Computed values

Compound & Symmetry & Theory & Shear modulus G [GPa] & Young's modulus E [GPa] \\
\hline
cubic BOs6Ta2 & Fm-3m & r²SCAN & 190 & 483 \\
tetragonal N2TeTh2 & I4/mmm & r²SCAN & 41.1 & 106 \\
orthorhombic C2FeN2Sr2 & Ibam & r²SCAN & 48 & 126 \\
hexagonal Hg2La & P6/mmm & r²SCAN & 25 & 66 \\
delafossite AlAuO2 & R-3m & r²SCAN & 77 & 205 \\
cubic Al12Re & Im-3 & r²SCAN & 86 & 202 \\
orthorhombic Sc2Se2Te & Fddd & r2SCAN+rVV10 & 32 & 79 \\
hexagonal Ge6Mn6Zr & P6/mmm & r²SCAN & 103 & 249 \\
rhombohedral Co3Fe4 & R-3m & r²SCAN & 107 & 271 \\
cubic AlAs8In7 & F-43m & r2SCAN+rVV10 & 30 & 78 \\
tetragonal AlH4Th2 & I4/mcm & r²SCAN & 69 & 168 \\
monoclinic CaN3W & C2/m & r²SCAN & 43 & 116 \\
trigonal BiMn2O6 & P-31m & r²SCAN & 88 & 224 \\
rhombohedral AsN3Th3 & R-3 & r²SCAN & 50 & 129 \\
cubic B3Ca5N6 & Im-3m & r2SCAN+rVV10 & 46 & 119 \\
orthorhombic Al6Fe & Cmcm & r²SCAN & 67 & 169 \\
orthorhombic Nd2Si3Zn & Imm2 & r²SCAN & 65 & 158 \\
tetragonal NTa2Zr & I4/mmm & r²SCAN & 105 & 273 \\
orthorhombic AlMgPd & Pnma & r2SCAN+rVV10 & 33 & 89 \\
cubic HgMg3Te4 & P-43m & r2SCAN+rVV10 & 13 & 35 \\
cubic GeTe3Zr4 & Pm-3m & r²SCAN & 39 & 104 \\
Ba3Ge2B6O16 & P-1 & r2SCAN+rVV10 & 47 & 118 \\
orthorhombic CoPSc2 & Amm2 & r²SCAN & 69 & 169 \\
tetragonal CsN3 & - & r²SCAN & 6 & 17 \\
MnFe8 & R-3 & r²SCAN & 58 & 154 \\
tetragonal Ca3Mn2O12Si3 & I4_1/a & r2SCAN+U & 64 & 167 \\
rhombohedral AuCo3Sb12 & R-3 & LDA & 48 & 122 \\
orthorhombic Hf3OSi & Cmcm & r²SCAN & 101 & 253 \\
TiWC2 & R-3m & r²SCAN & 230 & 557 \\
orthorhombic Co5Ga6 & Immm & r²SCAN & 79 & 201 \\
CeOs2Si2 & I4/mmm & PBEsol & 86 & 224 \\
monoclinic FKO2Se & P2_1/m & r2SCAN+rVV10 & 12 & 32 \\